{"compound": "BiSeCl (bismuth selenide chloride)", "space_group": "P2₁/m", "method": "r²SCAN+rVV10", "formation energy per atom [eV/atom]": -0.78}
{"compound": "LaYSi₂O₇", "space_group": "C2/c", "system": "ordering with C2 symmetry, 33% of pairs unlike", "method": "SevenNet-l3i5 (machine-learned potential)", "formation energy per atom [eV/atom]": -3.19}
{"compound": "Zr2TeSe", "space_group": "P-1", "method": "PET-OMat-S (machine-learned potential)", "formation energy per atom [eV/atom]": -1.05}
{"compound": "Cs₂BaIrO₄", "space_group": "I4̄m2", "method": "r2SCAN meta-GGA", "remark": "not the ground state", "formation energy per atom [eV/atom]": -1.65}
{"compound": "Na2Zn2SbAs", "space_group": "P-4m2", "method": "DFT (PBEsol)", "formation energy per atom [eV/atom]": -0.18}
{"compound": "TaPt₂", "space_group": "Fd3̄m", "method": "DFT (PBEsol)", "formation energy per atom [eV/atom]": -0.28}
{"compound": "MgCdZn₄Te₆", "space_group": "P3m1", "method": "PET-OMat-S+D3(BJ) (machine-learned potential)", "formation energy per atom [eV/atom]": -0.43}
{"compound": "VCu₃", "space_group": "P6₃/mmc", "method": "OFR2", "remark": "not the ground state; doubtful: it includes the strain energy of another functional's geometry", "formation energy per atom [eV/atom]": 0.19}
{"compound": "La₂Pd₂Tl", "space_group": "P4/mbm", "method": "AM05", "remark": "doubtful: it includes the strain energy of another functional's geometry", "formation energy per atom [eV/atom]": -0.73}
{"compound": "ordered Ga₀.₄Al₀.₆N", "space_group": "C2/m", "method": "SevenNet-l3i5 (machine-learned potential)", "formation energy per atom [eV/atom]": -0.75}
{"compound": "HfAlCN", "space_group": "P3m1", "method": "HSE06 hybrid DFT", "remark": "doubtful: it includes the strain energy of another functional's geometry", "formation energy per atom [eV/atom]": -0.52}
{"compound": "SbAlO₃", "space_group": "R3m", "method": "r2SCAN meta-GGA", "formation energy per atom [eV/atom]": -2.31}
{"compound": "Al8Te3Se", "space_group": "Amm2", "method": "r2SCAN meta-GGA", "remark": "doubtful: it relaxed to a cell whose proportions differ from the given one's by over 8%", "formation energy per atom [eV/atom]": 0.01}
{"compound": "Sc2CS", "space_group": "P-4m2", "method": "RPA@r²SCAN", "formation energy per atom [eV/atom]": -1.09}
{"compound": "Ti₃Fe₃CN₅", "space_group": "P3m1", "method": "r2SCAN meta-GGA", "formation energy per atom [eV/atom]": -0.80}
{"compound": "WSeTe", "space_group": "C2/m", "system": "ordering with C2/m symmetry, 55% of pairs unlike", "method": "rev-vdW-DF2", "formation energy per atom [eV/atom]": -0.29}